amorphous Si3N4 with 4.3 NH2 and 4.3 NH per nm², N atom (bonded to 2 C and Mo; 3.1 Å above the adsorbate-free surface's top heavy atom; one of 2 alike) of intact adsorbed Mo(NMe2)4, coverage 0.86 per nm² | HSE06 ΔSCF on r2SCAN+rVV10 geometries (remark: its lab check passed, but had no case like this; one small patch, and a learned potential made the glass; the surface is metastable, as it has a lower form; partly dissociated, with a bond stretched by over 18%; a bond of the surface opens) | nitrogen 1s ionisation energy referred to the adsorbate-free surface's vacuum level after calibration against a single measured line: 403.00 eV | ΔBE(N 1s) vs. the substrate peak: 1.92 eV